First-principles data

hexagonal Sc2BeBSe [P-6m2], spin-orbit: if heavy / r2SCAN / minimum over directions of the phonon-limited resistivity ρ at 300 K (r2SCAN, with SOC correction if any): 35.03 micro-ohm cm / ratio of worst-direction to best-direction resistivity in r2SCAN, after any SOC correction: 1.02 / electron-phonon resistivity at 77 K in the Ziman approximation: 3.08 micro-ohm cm / phonon-limited TCR at 300 K (r2SCAN, including any SOC correction): 0.439 % per K / electron Drude lifetime τD at T = 300 K from r2SCAN, with spin–orbit correction if any: 11.3 fs / ħω_p (r2SCAN, incl. any SOC correction): 3.51 eV
CuTeSeI [P21/c], temperature: 600, bands: hse06, carriers: holes, doping: 19 / AMSET without the carriers' screening of phonons (r2SCAN's bands fitted to HSE06's, with spin-orbit coupling) / AMSET thermopower at 600 K for 10¹⁹ cm⁻³ hole doping: 545 uV/K / (S²σ)_max for hole doping (AMSET, T = 600 K): 6.8 μW/(cm K²) / (S²σ)_max for hole doping along the highest-PF axis (AMSET, T = 600 K): 8.5 μW/(cm K²) / AMSET peak σS² along the most favorable axis divided by σS² along the least favorable axis at equal p-type doping and 600 K: 1.8 / peak p-type ZT at 600 K with an assumed lattice thermal conductivity: 0.35